First-principles data

a collision-limit estimate on ωB97M(2)//PBE0-D3(BJ) with Lindemann falloff predicts that the gas-phase reaction Ru3(CO)12 → Ru3(CO)11 + CO (remark: not checked against measurements; far from the other functionals) has a log10 of the upper limit to the rate constant in s⁻¹ at 300 °C in 100 Pa of N2 of 2.4.
rev-vdW-DF2 gives Al/Sc-terminated Al3Sc(111) with adsorbed AlH(CH3) (remark: some starts fell apart, so it may be short-lived) a net Bader charge of the adsorbate of -0.14 e, a work function shift on adsorption at 1 adsorbate per 1.16 nm² of -0.05 eV and a highest harmonic vibrational frequency of the adsorbate of 3022 cm^-1.
PBE0-D3(BJ)//ωB97X-D3(BJ) gives I atom loss from gaseous LaCl2I to form LaCl2 (remark: not checked against measurements; includes a large, rough spin-orbit shift) a D_0 of 3.84 eV.
rev-vdW-DF2//r²SCAN+rVV10 predicts that the reaction B2H6(g) → BH3* + BH3(g) (dissociative adsorption) at the two atoms of one dimer (bare Si and bare Si) on H-terminated Si(001)-(2×1) apart from the reaction site, with one C atom in the nearest equivalent top-layer site not bonded to the reaction site (2.36 nm² cell) (remark: not checked against measurements) has an E_ads before reaction (negative = bound) of -0.28 eV and an E_rxn (separated products vs. separated reactants) of -0.04 eV.